Crystal  Space group  Functional  G-modulus [GPa]  Young's modulus of elasticity [GPa]
Li4SeO5  C2/c  r²SCAN  43  109
LuCu5  F-43m  r²SCAN  43  116
Li4Ca3SnBi2  I4mm  r2SCAN+rVV10  25.2  60.6
BeMnGeTe4  I-4  r2SCAN+rVV10  19.8  50.4